Calculated properties

At the DFT (PBE) level, P_S (site 4 of 4) in CdZn2S2Se [No. 8] (12.5% P) shows an a-axis lattice constant of 15.11 Å, a cell length b of 3.964 Å, a c-axis lattice parameter of 9.675 Å, a ⟨d⟩ from the doped site to its 4 NNs of 2.411 Å and a relative change in volume per atom of 0.044 %. According to DFT (PBE), the CuMnAs(100) surface [No. 129] (3.5 Å film) (remark: not the ground state) has a magnetic moment per atom of 1.10 μ_B/atom.